Computed values

DFT (r2SCAN) predicts that the (110) APB in aluminum antimonide (space group F4̄3m) (under 2% tensile biaxial strain in the plane, repeated every 30 Å) (remark: not checked against measurements) has a computed band-gap shrinkage of 0.293 eV, a valence band maximum relative to that of the perfect crystal of 0.236 eV and a conduction band offset relative to the perfect crystal (positive upward) of -0.058 eV.
PBE0-D3(BJ) on r2SCAN+rVV10 geometries gives the reaction P=O + NH3 → P(NH2)-OH of one molecule with one P=O bond in borophosphosilicate glass with a 3:2:14 molar ratio of boron to phosphorus to silicon (model composition Si₂₈B₆P₄O₇₅) (at one 1.45 Å bond picked for a low transition state, with the attacked P bonded to O at 1.45, O at 1.56, O at 1.57 and O at 1.58 Å, and the double bond's O to P at 1.45 Å, the 1st of 2 such) (remark: not checked against measurements; the glass is a bond-switching model) an energy of the pre-reaction complex relative to the gas-phase molecule and the bare glass of -0.51 eV.
RPBE//rev-vdW-DF2 gives cyclo[CCHCHCHCH]* + O* → cyclo[CCCHCHCH]* + OH* on Mo(111) (remark: not checked against measurements) an energy of reaction with all species adsorbed separately of -0.13 eV.
ωB97X-D3(BJ) gives gaseous HfFCl3⁺ (doublet, cation of: trichlorofluorohafnium) a d(Hf–F) of 1.857 angstrom, a shortest centre–ligand Hf–Cl bond distance of 2.270 angstrom, a largest Hf–Cl separation between centre and ligand of 2.400 angstrom, a smallest angle between two Hf–Cl bonds at the same Hf atom of 68 °, a maximum bond angle θ(Cl-Hf-Cl) of 116 ° and a smallest chlorine–hafnium–fluorine angle of 116 °.
DFT (r2SCAN) gives shear displacement of 1/2[11̄0] across the (111) slip plane in zinc telluride (space group F4̄3m) (in the shuffle set, under 3% compressive strain along the plane's normal, counting the work against that constant stress) a length of the slip vector, b of 4.324 angstrom.
LAK ΔSCF on r2SCAN geometries predicts that a Ga atom (neighbours O at 1.82, 1.83, 1.85 and 1.96 Å; nearest metal Zn at 2.89 Å; 2.39 Å from the defect) at interstitial H (charge +1; as a hydroxyl; nearest metals Ga at 2.4 Å, Ga at 2.4 Å, In at 2.9 Å, In at 3.1 Å and Ga at 3.1 Å) in amorphous In-Ga-Zn oxide (In:Ga:Zn = 2:2:1) (remark: not checked against measurements; a learned potential made the glass; without the cell's charged background, about 0.2 eV higher per unit of positive charge) has a Ga 2p binding energy relative to the average for gallium in the defect-free film of 0.09 eV.
optB88-vdW//rev-vdW-DF2 predicts that the reaction CH3C(C)CH* → CH3CCH* + C* on Al/Co-terminated CoAl(110) (remark: the same calculation in rev-vdW-DF2 missed its lab check) has an activation barrier relative to the adsorbed reactant of 0.73 eV.
RPBE//r2SCAN+rVV10 gives the ligand transfer F* + SiCl4 → Cl* + SiFCl3, which hands Cl to a top Zr atom (originally bonded to 5 F and 3 O) on fluorinated monoclinic ZrO₂(1̄11) surface at a F coverage of 18.0 nm⁻² (1.33 nm² cell) (remark: not checked against measurements; the starting site has a lower form; the surface is metastable, as it has a lower form) an E_ads before reaction (negative = bound) of 0.32 eV, a ΔE (separated reactants → separated products) of 0.09 eV and a reaction energy from the separated reactants to the adsorbed products, before desorption of 1.63 eV.